- BaMnSe3 (P63/mmc): r²SCAN+rVV10 ⟨q_Bader⟩(Ba) 1.51 e, ⟨q_Bader⟩(Mn) 1.16 e, ⟨q_Bader⟩(Se) -0.89 e
- Y-Ti-Co compound Y₄TiCo₅ (P4/mmm): r²SCAN ⟨q_Bader⟩(Y) 1.41 e, ⟨q_Bader⟩(Ti) 1.24 e, ⟨q_Bader⟩(Co) -1.38 e
- Ta-W compound TaW₂ (C2/m): r²SCAN ⟨q_Bader⟩(Ta) 0.59 e, ⟨q_Bader⟩(W) -0.30 e
- BaCoCr₂O₈ (barium cobalt chromium oxide) (C2/m): r²SCAN+U ⟨q_Bader⟩(Ba) 1.70 e, ⟨q_Bader⟩(Co) 1.56 e, ⟨q_Bader⟩(Cr) 2.20 e, ⟨q_Bader⟩(O) -0.96 e
- CsLuS2 (R-3m): r²SCAN+rVV10 ⟨q_Bader⟩(Cs) 0.78 e, ⟨q_Bader⟩(Lu) 2.00 e, ⟨q_Bader⟩(S) -1.39 e
- Pd₂IrSe₆ (palladium iridium selenide) (C2/m): r²SCAN+rVV10 ⟨q_Bader⟩(Pd) 0.28 e, ⟨q_Bader⟩(Ir) 0.25 e, ⟨q_Bader⟩(Se) -0.13 e
- Ti-Fe-Ni-Zn compound TiFeNiZn (F4̄3m): r²SCAN ⟨q_Bader⟩(Ti) 1.32 e, ⟨q_Bader⟩(Fe) -0.39 e, ⟨q_Bader⟩(Ni) -0.78 e, ⟨q_Bader⟩(Zn) -0.15 e
- BaSc₂(P₂O₇)₂ (P1̄): r²SCAN ⟨q_Bader⟩(Ba) 1.73 e, ⟨q_Bader⟩(Sc) 2.22 e, ⟨q_Bader⟩(P) 3.89 e, ⟨q_Bader⟩(O) -1.55 e
- Pd-Ag-Au compound PdAg₄Au₄ (I4/mmm): r²SCAN ⟨q_Bader⟩(Pd) -0.09 e, ⟨q_Bader⟩(Ag) 0.21 e, ⟨q_Bader⟩(Au) -0.19 e
- Ag-Au-Sn compound Ag₅AuSn (C2/c): r²SCAN ⟨q_Bader⟩(Ag) 0.01 e, ⟨q_Bader⟩(Au) -0.41 e, ⟨q_Bader⟩(Sn) 0.36 e
- Li-Tl-Pb compound Li₄Tl₃Pb (I4/mmm): r²SCAN ⟨q_Bader⟩(Li) 0.87 e, ⟨q_Bader⟩(Tl) -0.81 e, ⟨q_Bader⟩(Pb) -1.03 e
- CsGeON (Pca2₁): r²SCAN ⟨q_Bader⟩(Cs) 0.82 e, ⟨q_Bader⟩(Ge) 2.20 e, ⟨q_Bader⟩(O) -1.36 e, ⟨q_Bader⟩(N) -1.66 e
- BaZn₂(PO₄)₂ (P2₁/c): r²SCAN ⟨q_Bader⟩(Ba) 1.72 e, ⟨q_Bader⟩(Zn) 1.40 e, ⟨q_Bader⟩(P) 3.88 e, ⟨q_Bader⟩(O) -1.53 e
- Lu₅Ni₁₉B₆ (lutetium nickel boride) (P6/mmm): r²SCAN ⟨q_Bader⟩(Lu) 1.67 e, ⟨q_Bader⟩(Ni) -0.33 e, ⟨q_Bader⟩(B) -0.35 e
- Y2InAl2 (Cmmm): r²SCAN ⟨q_Bader⟩(Y) 1.40 e, ⟨q_Bader⟩(In) -1.22 e, ⟨q_Bader⟩(Al) -0.78 e
- La-Sn-Bi compound LaSnBi (Cmcm): r²SCAN+rVV10 ⟨q_Bader⟩(La) 1.43 e, ⟨q_Bader⟩(Sn) -0.89 e, ⟨q_Bader⟩(Bi) -0.54 e